aqueous-phase Si-O bond-breaking reaction between the HF2⁻ anion and Si(OH)3-OH, no further explicit waters, etchant at 1 mol/L, associative path by LC-ωPBE-D3(BJ)/SMD//B3LYP-D4 (remark: this method missed its lab check; with so few waters the separated reactants lie too high, so the etchant seems too reactive) -> Gibbs energy barrier at 25 °C (largest rise from the reactants or any minimum reached first) 40.1 kJ/mol, log10 of the Eyring rate per bond in s⁻¹ (25 °C, 1 mol/L of etchant) 5.8
pair of neutral Cl and Sc atoms in vacuum, lowest electronic state found, relative to the separate atoms by scalar-relativistic CCSD(T) (remark: not checked against measurements) -> interaction energy (1.6 Å apart) 3.272 eV, interaction energy (1.8 Å apart) -1.785 eV, interaction energy (2 Å apart) -3.855 eV
gaseous Hf(OiPr)4, name: tetraisopropoxohafnium by ωB97M-V without VV10//ωB97X-D3(BJ) -> dipole moment 0.25 D
gaseous Ru(CO)2(CNMe), name: dicarbonyl(methyl isocyanide)ruthenium by ωB97M-V//ωB97X-D3(BJ) -> Ru 4d share of the extra electron's orbital in the relaxed anion 37 %, C 2p share of the extra electron's orbital in the relaxed anion 26 %, C 2s share of the extra electron's orbital in the relaxed anion 12 %, O 2p share of the extra electron's orbital in the relaxed anion 7 %, N 2p share of the extra electron's orbital in the relaxed anion 6 %, share of the extra electron's orbital in the relaxed anion that lies outside the free atoms' occupied shells 11 %
Ir(111)-(2×2) with 0.25 ML of O in fcc sites, surface Ir atom (bonded to 9 Ir, and to S of the adsorbate; 1.1 Å below the adsorbate-free surface's top heavy atom) beside reacted SF4 (split into F2OS (with O from the slab, on Ir) and 2 × F (on Ir)), coverage 0.98 per nm² by r2SCAN on r2SCAN+rVV10 geometries (remark: other products may be lower) -> Bader charge of Ir (ground state) 0.01 e, Bader charge of Ir (with the core hole, counting its charge) -0.14 e
amorphous multicomponent oxide with In, Ga and Zn cations in a mole ratio of 1:1:4, O atom (bonded to 1 In, 1 Ga and 1 Zn; 2.83 Å from the defect) at an O vacancy (charge +2; the missing O was bonded to 1 In and 3 Zn; nearest metals Zn at 2.4 Å, Zn at 2.4 Å, Zn at 2.4 Å, In at 2.6 Å and Zn at 3.1 Å) by HSE06 on r2SCAN geometries (remark: such values missed their lab check; a learned potential made the glass; includes a lasting rearrangement of the glass) -> quadrupole coupling C_Q of ¹⁷O 4.50 MHz
Si(100)-(2×1):H with H–Si–Si–H dimers, Cl atom (bonded to Zr; one of 4 alike) of intact adsorbed ZrCl4, coverage 0.85 per nm² by r2SCAN+rVV10 -> bond length Cl-Zr 2.34 Å, height above the adsorbate-free surface's top heavy atom 4.0 Å
NbCp adsorbed on Si-terminated NbSi2(10-12) by RPBE//rev-vdW-DF2 (remark: the same calculation in rev-vdW-DF2 missed its lab check) -> formation energy (against Nb(s), CH4(g) and H2(g)) 4.38 eV
the gas-phase reaction AlEt2Cl + HF → AlEtFCl + C2H6 by PBE0-D3(BJ) -> magnitude of the transition state's imaginary frequency 469 cm-1, F-H distance in the transition state (breaking bond) 1.036 Å, Al-C distance in the transition state (breaking bond) 2.052 Å, C-H distance in the transition state (forming bond) 1.639 Å, Al-F distance in the transition state (forming bond) 1.961 Å
C (Fd-3m), In migration by the vacancy mechanism, path: the lowest for long-range travel, on C's site, paired with a vacancy of C, charge +1 by DD-r2SCAN -> migration barrier 11.3 eV
gas-phase reaction P(iBu)3 → P(iBu)2 + iBu by a collision-limit estimate on r2SCAN-D4//PBE0-D3(BJ) (remark: not checked against measurements) -> log10 of an upper bound on the high-pressure rate constant in s⁻¹ (200 °C) -8.1, log10 of an upper bound on the high-pressure rate constant in s⁻¹ (300 °C) -2.9, log10 of an upper bound on the high-pressure rate constant in s⁻¹ (400 °C) 0.8
reaction Rh(Cp)* → Rh* + (Cp)* on Al/Rh-terminated RhAl(110) by optB88-vdW//rev-vdW-DF2 (remark: the same calculation in rev-vdW-DF2 missed its lab check; a much lower path may exist; DFT didn't follow the whole path) -> activation barrier from the adsorbed reactant 1.84 eV
gas-phase dissociative electron attachment e⁻ + HfF4(NHMe2) → HfF4⁻ + HNMe2 by PBE0-D3(BJ)//ωB97X-D3(BJ) (remark: not checked against measurements) -> thermochemical threshold energy at 0 K 0.73 eV
a-SiO2 (4.1 OH/nm²), bis(tert-butylimido)bis(dimethylamido)molybdenum adsorbed on a full inhibitor layer of acetic acid (bound by AcOH + OH* → C2H3O2* + H2O; 3.4 per nm²), less one molecule per cell,, 1.45 nm² cell by transition-state theory on HSE06-D3(BJ)//r2SCAN+rVV10 (remark: not checked against measurements; one patch of a glass that a learned potential made; the slab has a lower form; with estimated vibrations) -> Arrhenius activation energy of molecular desorption (250 °C) 0.91 eV, log10 of the rate constant of molecular desorption in s⁻¹ (150 °C) 8.8, log10 of the rate constant of molecular desorption in s⁻¹ (250 °C) 10.9, log10 of the rate constant of molecular desorption in s⁻¹ (350 °C) 12.3
Ta2Be (I4/mcm) by RPBE -> lattice constant a 6.0732 Å, lattice constant c 4.9356 Å; vs experiment: a = 6.01, c = 4.89 Å (C16)
interstitial Ru in amorphous Nb2O5, charge +3, mean over cells by HSE06 on r2SCAN geometries (remark: not checked against measurements; a learned potential made the glass) -> barrier to migrate 10 Å from its lowest site 2.31 eV
N2H4/β-Ga2O3(010) (clean surface), coverage 0.73 per nm², intact by ωB97M-V//r2SCAN+rVV10 (remark: the surface is metastable, as it has a lower form) -> adsorption energy (negative if bound) -3.21 eV
the aqueous equilibrium [Te(OH)6] ⇌ [TeO(OH)5]⁻ + H⁺ by PBE0-D3(BJ)/SMD//B3LYP-D4 with no outer waters and a literature proton hydration energy (remark: the same calculation in ωB97M-V/SMD missed its lab check; the method's mean absolute error on like measurements is 4.1 log units) -> pKa at 25 °C 10.0
unsupported 6-cation-layer HfO2 (010) slab cleaved from the monoclinic P21/c phase, at +3% biaxial strain, bare by r2SCAN+rVV10 (remark: not checked against measurements; the k-mesh can miss a band edge) -> ionisation energy (mean of both faces) 8.00 eV, electron affinity (mean of both faces) 3.84 eV, theoretical band gap (counting any surface states) 4.17 eV
Ga-Zn-O in the amorphous phase (Ga:Zn at. ratio 2:1), H atom (of a hydroxyl; nearest O at 0.967 and 2.35 Å; its O has Ga at 2.00 Å (which has 3 O), Ga at 2.03 Å (5 O)) at interstitial H (charge -1; as a hydroxyl; nearest metals Ga at 2.5 Å, Ga at 2.5 Å, Zn at 2.6 Å, Zn at 2.7 Å and Ga at 3.1 Å) by r2SCAN meta-GGA (remark: such values missed their lab check, which had only other elements; a learned potential made the glass; metals trap two of the electrons, and in HSE06 such forms are almost never as stable as charge +1; includes a lasting rearrangement of the glass) -> quadrupole coupling C_Q of ²H 0.296 MHz, field-gradient asymmetry η 0.04
the gas-phase dissociative ionization e⁻ + ZnEt(OSiMe3) → Zn(OSiMe3)⁺ (rearranged) + C2H5 + 2 e⁻ by ωB97M-V//ωB97X-D3(BJ) (remark: not checked against measurements) -> thermochemical threshold energy at 0 K 9.03 eV
loss of neutral OH on electron ionization of gas-phase Cu(OH) to leave Cu⁺ and 2 free electrons by CCSD(T)//ωB97X-D3(BJ) (remark: not checked against measurements) -> thermochemical threshold energy at 0 K 10.99 eV
wurtzite-type AlN substituted with magnesium on 6.25% of the cation sites and compensating nitrogen vacancies on 2.08% of the nitrogen sites, stress-free, one quasi-random Al45Mg3N47 cell by HSE06 hybrid DFT (remark: not checked against measurements) -> lattice constant a 3.130 Å, lattice constant c 4.985 Å
[IrCl6]2- in aqueous media, octahedral, doublet by ωB97M-V/SMD//B3LYP-D4 with 12 explicit outer waters -> total intrinsic atomic orbital charge on the outer waters -0.36 e